Compound & Symmetry & Method & Result \\
\hline
Y2TaPt3Si4 & P-4m2 & r2SCAN & imaginary part of the dielectric constant due to interband transitions at 0.5 eV 23; imaginary part of the dielectric constant due to interband transitions at 0.75 eV 28; imaginary part of the dielectric constant due to interband transitions at 1 eV 33; imaginary part of the dielectric constant due to interband transitions at 1.25 eV 27; imaginary part of the dielectric constant due to interband transitions at 1.5 eV 26; imaginary part of the dielectric constant due to interband transitions at 2 eV 21 \\
SrAuScS3 & P21/m & r2SCAN & imaginary part of the dielectric constant due to interband transitions at 0.5 eV 9.9; imaginary part of the dielectric constant due to interband transitions at 0.75 eV 16; imaginary part of the dielectric constant due to interband transitions at 1 eV 4.0; imaginary part of the dielectric constant due to interband transitions at 1.25 eV 1.5; imaginary part of the dielectric constant due to interband transitions at 1.5 eV 1.4; imaginary part of the dielectric constant due to interband transitions at 2 eV 3.2 \\
ScMgIn & P63/mmc & r2SCAN & imaginary part of the dielectric constant due to interband transitions at 0.5 eV 27; imaginary part of the dielectric constant due to interband transitions at 0.75 eV 24; imaginary part of the dielectric constant due to interband transitions at 1 eV 29; imaginary part of the dielectric constant due to interband transitions at 1.25 eV 35; imaginary part of the dielectric constant due to interband transitions at 1.5 eV 31; imaginary part of the dielectric constant due to interband transitions at 2 eV 22 \\
CuPd$_6$Y & P4/mmm, tetragonal & r2SCAN & imaginary part of the dielectric constant due to interband transitions at 3 eV 16; imaginary part of the dielectric constant due to interband transitions at 5 eV 7.0 \\
Dy$_4$Sb$_3$ & I$\bar{4}$3d, cubic & r²SCAN+rVV10 & imaginary part of the dielectric constant due to interband transitions at 3 eV 12; imaginary part of the dielectric constant due to interband transitions at 5 eV 11 \\
La$_{12}$Si$_6$Sn & Im$\bar{3}$, cubic & r2SCAN & imaginary part of the dielectric constant due to interband transitions at 0.5 eV 38; imaginary part of the dielectric constant due to interband transitions at 0.75 eV 42; imaginary part of the dielectric constant due to interband transitions at 1 eV 32; imaginary part of the dielectric constant due to interband transitions at 1.25 eV 28; imaginary part of the dielectric constant due to interband transitions at 1.5 eV 28; imaginary part of the dielectric constant due to interband transitions at 2 eV 21 \\
Hf3Ru4Ga & Pmmm & r2SCAN & imaginary part of the dielectric constant due to interband transitions at 0.5 eV 28; imaginary part of the dielectric constant due to interband transitions at 0.75 eV 17; imaginary part of the dielectric constant due to interband transitions at 1 eV 11; imaginary part of the dielectric constant due to interband transitions at 1.25 eV 15; imaginary part of the dielectric constant due to interband transitions at 1.5 eV 20; imaginary part of the dielectric constant due to interband transitions at 2 eV 18 \\
BaPd2Si2 & C2/c & r2SCAN & imaginary part of the dielectric constant due to interband transitions at 0.5 eV 28; imaginary part of the dielectric constant due to interband transitions at 0.75 eV 24; imaginary part of the dielectric constant due to interband transitions at 1 eV 32; imaginary part of the dielectric constant due to interband transitions at 1.25 eV 26; imaginary part of the dielectric constant due to interband transitions at 1.5 eV 20; imaginary part of the dielectric constant due to interband transitions at 2 eV 15 \\